DFT results

With LAK on r²SCAN geometries, we obtain for a Zn atom (bonded to 4 O; 3.59 Å from the defect) at interstitial H (charge -1; as H on metal; nearest metals Zn at 1.6 Å, Zn at 1.7 Å, Ga at 2.7 Å, Zn at 3.1 Å and In at 3.1 Å) in low-density non-crystalline InGaZnO4 (mass density 5.24 g/cm³) (remark: such values missed their lab check; a learned potential made the glass; usually not the lowest form at this charge) a zinc-67 quadrupolar coupling C_Q of 18.5 MHz.